Calculated properties

formula, case, method, remark, isotropic hyperfine constant a_iso of ¹³⁹La [MHz], anisotropic ¹³⁹La hyperfine coupling constant b (A∥ = a + 2b) [MHz]
hexagonal La₂O₃, "zirconium-hydrogen pair (Zr_{La}–Hᵢ), charge +1, spin 1/2, about C1 symmetry, nucleus: La with 7 O at 2.33 to 2.94 Å and 1 H at 2.71 Å, 2.71 Å from the atom with the most spin", HSE06, hardly checked against measurements for such a metal; this charge is never the stable one; the isotropic part lacks core polarization, 43.6, 6.96